{"compound": "2H-MoTe2 (P63/mmc) with Br on 6.25% of the Te sites (1.6×10²¹ cm⁻³)", "system": "bulk layered crystal, periodic array of neutral dopants, at the undoped r2SCAN+rVV10 lattice, site symmetry m, no spin-orbit coupling", "method": "LAK on r2SCAN+rVV10 geometries", "remark": "not checked against measurements; another form is close in energy, and other methods may prefer it", "conduction valley energy at K relative to the CB edge, undoped host [eV]": 0.171, "energy depth of the K valence valley under the valence band edge, undoped host [eV]": 0.025, "Δ(E_VBM − E_K) of the valence valley at K on doping [eV]": -0.030}
{"compound": "2H-MoTe2 (P63/mmc) with Re on 12.5% of the Mo sites (1.6×10²¹ cm⁻³)", "system": "bulk layered crystal, periodic array of neutral dopants, at the undoped r2SCAN+rVV10 lattice, site symmetry mm2, no spin-orbit coupling", "method": "LAK on r2SCAN+rVV10 geometries", "remark": "not checked against measurements; another form is close in energy, and other methods may prefer it", "conduction valley energy at K relative to the CB edge, undoped host [eV]": 0.171, "energy depth of the K valence valley under the valence band edge, undoped host [eV]": 0.025, "Δ(E_VBM − E_K) of the valence valley at K on doping [eV]": -0.068}